First-principles data

| Formula | Case | Method | Remark | Result |
|---|---|---|---|---|
| (0001) surface of β-Si$_3$N$_4$ bearing 6.0 NH$_2$ and 6.0 NH per square nanometer | band of the Si-N stretch of NH2 bonded to Si (mixed with the motion of the slab's own bonds; one mode per cell) at the reacting site before the step N-H* + SiHCl3 → N-SiHCl2* + HCl, supercell cross-section 1.5 nm² | r2SCAN+rVV10 | - | mean length of the bonds involved in the stretch 1.728 Å; Cartesian force constant of the bonded pair projected onto the bond axis 20.2 eV/Å²; contribution of the assigned motion to the band 79 % |
| clean Ir(111) | band of the Si-H stretch of SiH2 bonded to three Ir (the lower in wavenumber of 2 such; one mode per cell) at the reacting site before the step SiH3* → SiH2* + H* (earlier: SiH4 dissociates at its bond to H), supercell cross-section 1.0 nm² | r2SCAN+rVV10 | one H had left the Si atom beforehand, which the equation doesn't show | mean length of the bonds involved in the stretch 1.496 Å; Cartesian force constant of the bonded pair projected onto the bond axis 15.0 eV/Å² |
| α-cristobalite SiO$_2$(101) surface with 4.9 single silanol groups per nm² | band of the O-H stretch of weakly hydrogen-bonded OH bonded to Si (the higher in wavenumber of 2 such; 2 modes per cell) at the reacting site before the step O-H* + SiH2I2 → O-SiH2I* + HI, supercell cross-section 1.6 nm² | PBEsol | - | mean length of the bonds involved in the stretch 0.979 Å |
| clean Rh(111) | band of the symmetric Si-C stretch of CH3 bonded to Si (one mode per cell) at the reacting site after the step SiMe3(NMe2) → SiMe3* + NMe2*, supercell cross-section 1.0 nm² | rev-vdW-DF2 | the product may have lower forms | mean length of the bonds involved in the stretch 1.902 Å |
| amorphous InGaZnO$_4$ surface model (OH coverage = 6.9 nm⁻²) | band of the antisymmetric Si-Cl stretch of Cl bonded to Si (2 modes per cell) at the reacting site after the step O-Si(SiCl3)Cl2* + H2O → O-Si(SiCl3)Cl(OH)* + HCl (earlier: Si2Cl6 binds at O-H and loses Cl as HCl; SiCl3 = trichlorosilyl), supercell cross-section 1.2 nm² | r2SCAN+rVV10 | one small patch, and a learned potential made the glass; the product may have lower forms | mean length of the bonds involved in the stretch 2.048 Å; Cartesian force constant of the bonded pair projected onto the bond axis 14.8 eV/Å² |
| hydroxylated monoclinic HfO$_2$(-111) with terminal and bridging OH densities of 2.3 and 2.3 nm⁻² respectively | band of the antisymmetric Hf-O stretch of OH bonded to two Hf (one mode per cell) at the reacting site after the step O-H* + HfI4 → O-HfI3* + HI, supercell cross-section 1.3 nm² | r2SCAN+rVV10 | the product may have lower forms | mean length of the bonds involved in the stretch 2.098 Å; Cartesian force constant of the bonded pair projected onto the bond axis 8.0 eV/Å² |
| OH/H-terminated Si(100)-(2×1) (one of each per dimer, all OH on the same side of the dimer row) | band of the antisymmetric Hf-O stretch of O bonded to Hf and Si (mixed with the Si-O stretch of O bonded to Hf and Si; one mode per cell) at the reacting site after the step O-H* + O-HfCl3* → (O)2HfCl2* + HCl (earlier: HfCl4 binds at O-H and loses Cl as HCl), supercell cross-section 1.2 nm² | PBEsol | the product may have lower forms | mean length of the bonds involved in the stretch 1.924 Å |
| θ-TaN(0001), with a full layer of NH in the places of the next N | band of the symmetric Ta-N stretch of NH bonded to three Ta (mixed with the skeletal bend at NH bonded to three Ta; 11 modes per cell), supercell cross-section 0.9 nm² | r2SCAN+rVV10 | an idealized termination | mean length of the bonds involved in the stretch 2.094 Å; Cartesian force constant of the bonded pair projected onto the bond axis 8.3 eV/Å² |
| clean Ru(0001) | band of the symmetric Mo-Cl stretch of Cl bonded to Mo and Ru (one mode per cell) at the reacting site after the step MoCl3* → MoCl2* + Cl* (earlier: MoCl5 dissociates at its bond to Cl, then the fragment gives Cl to the face), supercell cross-section 1.0 nm² | r2SCAN+rVV10 | other bonds also changed, which the equation doesn't show; the product may have lower forms | mean length of the bonds involved in the stretch 2.352 Å; Cartesian force constant of the bonded pair projected onto the bond axis 8.3 eV/Å²; contribution of the assigned motion to the band 58 % |
| OH/H-terminated AlN(10-10) (one OH on each surface Al, one H on each surface N) | band of the O-H stretch of hydrogen-bonded OH bonded to Al and Hf (one mode per cell) at the reacting site after the step O-H* + Hf(NMe2)4 → O-Hf(NMe2)3* + HNMe2, supercell cross-section 0.9 nm² | r2SCAN+rVV10 | the product may have lower forms | mean length of the bonds involved in the stretch 0.976 Å; H···O H-bond distance 1.98 Å |
| hydroxylated α-Al$_2$O$_3$(0001) with a bridging OH density of 15.3 nm⁻² | band of the O-H stretch of hydrogen-bonded OH bonded to two Al and Ru (the lower in wavenumber of 2 such; one mode per cell) at the reacting site after the step O-H* + RuCp2 → O-Ru(C5H5)* + CpH, supercell cross-section 1.4 nm² | rev-vdW-DF2 | the product may have lower forms | mean length of the bonds involved in the stretch 0.991 Å |
| bare Mo(110) | band of the C-H stretch of CH3 bonded to Mo and Si (the highest in wavenumber of 3 such; 2 modes per cell) at the reacting site after the step SiHMe3 → SiMe3* + H*, 1.1 nm² cell | r2SCAN+rVV10 | the product may have lower forms | mean length of the bonds involved in the stretch 1.094 Å; Cartesian force constant of the bonded pair projected onto the bond axis 30.2 eV/Å² |
| SH/H-terminated Ge(100)-(2×1) (one of each per dimer, all SH on the same side of the dimer row) | band of the antisymmetric Hf-N stretch of N bonded to two C and Hf (mixed with the rock of CH3 bonded to N; symmetric N-C stretch of CH3 bonded to N; one mode per cell) at the reacting site after the step S-H* + Hf(NMe2)4 → S-Hf(NMe2)3* + HNMe2, supercell cross-section 1.3 nm² | PBEsol | the product may have lower forms | mean length of the bonds involved in the stretch 2.010 Å |
| OH/H-terminated GaN(10-10) (one OH on each surface Ga, one H on each surface N) | band of the symmetric Ga-N stretch of NH bonded to three Ga (7 modes per cell), supercell cross-section 1.0 nm² | r2SCAN+rVV10 | - | mean length of the bonds involved in the stretch 1.944 Å; Cartesian force constant of the bonded pair projected onto the bond axis 9.0 eV/Å² |